gas-phase reaction Ti(C5Me5)(OMe)3 + NH3 → Ti(C5Me5)(NH2)(OMe)2 + MeOH; ωB97M-V//PBE0-D3(BJ) (remark: not checked against measurements); enthalpy of reaction at 298 K 61.3 kJ/mol; ΔG (298 K, 1 bar) 56 kJ/mol; ΔG (500 K, 1 bar) 51 kJ/mol; ΔG (700 K, 1 bar) 45 kJ/mol